CaLa2YIr [P4/mmm] by r2SCAN → free-carrier plasma energy without interband screening 2.97 eV, smallest eigenvalue of the unscreened plasma frequency tensor 2.86 eV, lowest plasmon frequency 10.57 eV, Q_LSP (−ε′/ε″) at 633 nm 0.09, solar absorptance at zero transmittance 44 %, daylight transmittance of a 10 nm film 32 %
Hf [#194] by r2SCAN → free-carrier plasma energy without interband screening 4.40 eV, smallest eigenvalue of the unscreened plasma frequency tensor 4.34 eV, lowest plasmon frequency 17.00 eV, Q_LSP (−ε′/ε″) at 633 nm 0.06, solar absorptance at zero transmittance 41 %, daylight transmittance of a 10 nm film 28 %
La2SrZn3 [#123] by r2SCAN → free-carrier plasma energy without interband screening 3.51 eV, smallest eigenvalue of the unscreened plasma frequency tensor 3.05 eV, lowest plasmon frequency 11.53 eV, Q_LSP (−ε′/ε″) at 633 nm 0.34, solar absorptance at zero transmittance 37 %, daylight transmittance of a 10 nm film 26 %
CrFe4Ir [F-43m] by r2SCAN → free-carrier plasma energy without interband screening 3.84 eV, lowest plasmon frequency 9.27 eV, Q_LSP (−ε′/ε″) at 633 nm 0.13, solar absorptance at zero transmittance 39 %, daylight transmittance of a 10 nm film 20 %, average interband ε₂ between 800 and 2500 nm 45
Ga3LaMg [#119] by r2SCAN → free-carrier plasma energy without interband screening 3.76 eV, smallest eigenvalue of the unscreened plasma frequency tensor 3.43 eV, lowest plasmon frequency 13.08 eV, solar absorptance at zero transmittance 40 %, daylight transmittance of a 10 nm film 17 %, hyperbolic bandwidth 0.00 eV
CaSc2In9 [P4/mmm] by r2SCAN → free-carrier plasma energy without interband screening 5.63 eV, lowest plasmon frequency 11.95 eV, Q_LSP (−ε′/ε″) at 633 nm 0.82, solar absorptance at zero transmittance 27 %, daylight transmittance of a 10 nm film 19 %, hyperbolic bandwidth 0.00 eV
Cu6Au [R-3m] by r2SCAN → free-carrier plasma energy without interband screening 8.35 eV, Q_LSP (−ε′/ε″) at 633 nm 1.6, solar absorptance at zero transmittance 19 %, daylight transmittance of a 10 nm film 40 %, hyperbolic bandwidth 0.00 eV, average interband ε₂ between 800 and 2500 nm 7.7
Mo4TiV5 [#123] by r2SCAN → free-carrier plasma energy without interband screening 5.53 eV, smallest eigenvalue of the unscreened plasma frequency tensor 3.86 eV, lowest plasmon frequency 10.90 eV, Q_LSP (−ε′/ε″) at 633 nm 0.01, solar absorptance at zero transmittance 34 %, daylight transmittance of a 10 nm film 16 %
GaIn4Pt [#141] by r2SCAN → free-carrier plasma energy without interband screening 6.06 eV, lowest plasmon frequency 12.31 eV, Q_LSP (−ε′/ε″) at 633 nm 0.27, solar absorptance at zero transmittance 28 %, daylight transmittance of a 10 nm film 12 %, hyperbolic bandwidth 0.00 eV
Ag2Si2Sr [#129] by r2SCAN → free-carrier plasma energy without interband screening 5.50 eV, smallest eigenvalue of the unscreened plasma frequency tensor 4.81 eV, lowest plasmon frequency 12.87 eV, Q_LSP (−ε′/ε″) at 633 nm 1.1, solar absorptance at zero transmittance 35 %, daylight transmittance of a 10 nm film 50 %
Sc2Ir5P2 [P4/mmm] by r2SCAN → free-carrier plasma energy without interband screening 3.37 eV, smallest eigenvalue of the unscreened plasma frequency tensor 2.90 eV, solar absorptance at zero transmittance 45 %, daylight transmittance of a 10 nm film 15 %, average interband ε₂ between 800 and 2500 nm 25
BSbSc3 [#221] by r2SCAN → free-carrier plasma energy without interband screening 3.01 eV, lowest plasmon frequency 15.38 eV, threshold photon energy ħω_ib for interband absorption 0.37 eV, solar absorptance at zero transmittance 53 %, daylight transmittance of a 10 nm film 33 %, average interband ε₂ between 800 and 2500 nm 17
CaMg3 [#63] by r2SCAN → free-carrier plasma energy without interband screening 5.04 eV, smallest eigenvalue of the unscreened plasma frequency tensor 4.55 eV, lowest plasmon frequency 10.27 eV, Q_LSP (−ε′/ε″) at 633 nm 2.1, solar absorptance at zero transmittance 17 %, daylight transmittance of a 10 nm film 40 %
AsHfSbZr [#164] by r2SCAN → free-carrier plasma energy without interband screening 2.50 eV, smallest eigenvalue of the unscreened plasma frequency tensor 2.10 eV, lowest plasmon frequency 18.19 eV, solar absorptance at zero transmittance 48 %, daylight transmittance of a 10 nm film 27 %, hyperbolic bandwidth 0.00 eV
Cu4Zn5Ga [C2/m] by r2SCAN → free-carrier plasma energy without interband screening 7.08 eV, smallest eigenvalue of the unscreened plasma frequency tensor 5.90 eV, lowest plasmon frequency 13.35 eV, Q_LSP (−ε′/ε″) at 633 nm 1.2, solar absorptance at zero transmittance 23 %, daylight transmittance of a 10 nm film 24 %
As3Sc4Te [#194] by r2SCAN → free-carrier plasma energy without interband screening 2.58 eV, smallest eigenvalue of the unscreened plasma frequency tensor 0.58 eV, lowest plasmon frequency 17.15 eV, threshold photon energy ħω_ib for interband absorption 0.37 eV, solar absorptance at zero transmittance 60 %, daylight transmittance of a 10 nm film 37 %
Ta3V2W4 [#164] by r2SCAN → free-carrier plasma energy without interband screening 6.35 eV, smallest eigenvalue of the unscreened plasma frequency tensor 5.81 eV, lowest plasmon frequency 23.50 eV, Q_LSP (−ε′/ε″) at 633 nm 0.06, solar absorptance at zero transmittance 35 %, daylight transmittance of a 10 nm film 19 %
CaAgBi2 [P4/mmm] by r2SCAN+rVV10 → free-carrier plasma energy without interband screening 7.47 eV, smallest eigenvalue of the unscreened plasma frequency tensor 5.33 eV, lowest plasmon frequency 11.67 eV, Q_LSP (−ε′/ε″) at 633 nm 0.80, solar absorptance at zero transmittance 29 %, daylight transmittance of a 10 nm film 39 %
ScYZn4 [#191] by r2SCAN → free-carrier plasma energy without interband screening 4.66 eV, smallest eigenvalue of the unscreened plasma frequency tensor 4.58 eV, lowest plasmon frequency 13.54 eV, Q_LSP (−ε′/ε″) at 633 nm 0.54, solar absorptance at zero transmittance 40 %, daylight transmittance of a 10 nm film 41 %
Au2GaSc3 [#123] by r2SCAN → free-carrier plasma energy without interband screening 4.21 eV, smallest eigenvalue of the unscreened plasma frequency tensor 3.53 eV, lowest plasmon frequency 12.57 eV, Q_LSP (−ε′/ε″) at 633 nm 0.19, solar absorptance at zero transmittance 44 %, daylight transmittance of a 10 nm film 34 %
AsNi3 [#82] by r2SCAN → free-carrier plasma energy without interband screening 2.48 eV, smallest eigenvalue of the unscreened plasma frequency tensor 1.99 eV, lowest plasmon frequency 20.08 eV, Q_LSP (−ε′/ε″) at 633 nm 0.16, solar absorptance at zero transmittance 42 %, daylight transmittance of a 10 nm film 27 %
AlGe3Ru4 [#123] by r2SCAN → free-carrier plasma energy without interband screening 6.20 eV, solar absorptance at zero transmittance 44 %, daylight transmittance of a 10 nm film 29 %, average interband ε₂ between 800 and 2500 nm 8.1
AsP2Y3 [#164] by r2SCAN → free-carrier plasma energy without interband screening 1.76 eV, lowest plasmon frequency 10.91 eV, solar absorptance at zero transmittance 63 %, daylight transmittance of a 10 nm film 41 %, hyperbolic bandwidth 0.00 eV, average interband ε₂ between 800 and 2500 nm 6.2
NbSi6V2 [#21] by r2SCAN → free-carrier plasma energy without interband screening 2.95 eV, smallest eigenvalue of the unscreened plasma frequency tensor 2.57 eV, lowest plasmon frequency 20.78 eV, solar absorptance at zero transmittance 51 %, daylight transmittance of a 10 nm film 19 %, hyperbolic bandwidth 0.00 eV
CrRh3 [Pm-3m] by r2SCAN → free-carrier plasma energy without interband screening 6.70 eV, lowest plasmon frequency 9.48 eV, Q_LSP (−ε′/ε″) at 633 nm 0.90, solar absorptance at zero transmittance 22 %, daylight transmittance of a 10 nm film 15 %, average interband ε₂ between 800 and 2500 nm 78
Ir2Rh [#71] by r2SCAN → free-carrier plasma energy without interband screening 8.75 eV, smallest eigenvalue of the unscreened plasma frequency tensor 8.38 eV, Q_LSP (−ε′/ε″) at 633 nm 0.70, solar absorptance at zero transmittance 19 %, daylight transmittance of a 10 nm film 8 %, hyperbolic bandwidth 0.00 eV
Ba2Ag4Ga3Ge [P-4m2] by r2SCAN → free-carrier plasma energy without interband screening 3.89 eV, smallest eigenvalue of the unscreened plasma frequency tensor 2.57 eV, lowest plasmon frequency 10.58 eV, Q_LSP (−ε′/ε″) at 633 nm 0.64, solar absorptance at zero transmittance 34 %, daylight transmittance of a 10 nm film 29 %
La2Pt4Ga3Sn [P-4m2] by r2SCAN → free-carrier plasma energy without interband screening 4.37 eV, smallest eigenvalue of the unscreened plasma frequency tensor 2.75 eV, lowest plasmon frequency 13.18 eV, Q_LSP (−ε′/ε″) at 633 nm 0.42, solar absorptance at zero transmittance 38 %, daylight transmittance of a 10 nm film 33 %
Ag2NiZn5 [#139] by r2SCAN → free-carrier plasma energy without interband screening 7.51 eV, smallest eigenvalue of the unscreened plasma frequency tensor 6.72 eV, lowest plasmon frequency 11.46 eV, Q_LSP (−ε′/ε″) at 633 nm 0.38, solar absorptance at zero transmittance 27 %, daylight transmittance of a 10 nm film 25 %
RbB6 [Pm-3m] by r2SCAN → free-carrier plasma energy without interband screening 4.31 eV, lowest plasmon frequency 1.99 eV, threshold photon energy ħω_ib for interband absorption 0.39 eV, optical transparency window width ΔE above the plasmon 0.77 eV, Q_LSP (−ε′/ε″) at 633 nm 0.76, solar absorptance at zero transmittance 46 %
Cu9In2Mg [#166] by r2SCAN → free-carrier plasma energy without interband screening 6.61 eV, smallest eigenvalue of the unscreened plasma frequency tensor 6.13 eV, lowest plasmon frequency 11.56 eV, Q_LSP (−ε′/ε″) at 633 nm 0.90, solar absorptance at zero transmittance 22 %, daylight transmittance of a 10 nm film 28 %
IrRh5Y6 [#65] by r2SCAN → free-carrier plasma energy without interband screening 4.08 eV, smallest eigenvalue of the unscreened plasma frequency tensor 3.90 eV, lowest plasmon frequency 10.59 eV, Q_LSP (−ε′/ε″) at 633 nm 0.61, solar absorptance at zero transmittance 39 %, daylight transmittance of a 10 nm film 47 %